Calculated properties

RPBE + transition-state theory with r²SCAN vibrations gives WSi2 (I4/mmm) (off-stoichiometric, +0.2 at.% Si) (remark: the same calculation in r2SCAN missed its lab check on diffusion in compounds; a lower path may exist; may not be converged with the cell's size) a Arrhenius activation energy at 300 °C of the net-transport (not tracer) diffusivity of W (along c) of 7.07 eV, a log10 of the net-transport (not tracer) diffusivity of W in cm²/s at 100 °C (along c) of -95.2, a log10 of the net-transport (not tracer) diffusivity of W in cm²/s at 300 °C (along c) of -61.9 and a log10 of the net-transport (not tracer) diffusivity of W in cm²/s at 400 °C (along c) of -52.7.